1. TaPd<sub>9</sub>In<sub>2</sub> (I4/mmm): MACE-MPA-0 (machine-learned potential) volume 16 Å³/atom
2. MgPt<sub>4</sub>Ni<sub>2</sub>Pd<sub>2</sub> (Imm2): MACE-MPA-0 (machine-learned potential) volume 15 Å³/atom
3. RuNi5 (Pmmn): CHGNet 0.3.0 (machine-learned potential) volume 11 Å³/atom
4. BaN3Cl (P21/m): r2SCAN volume 19 Å³/atom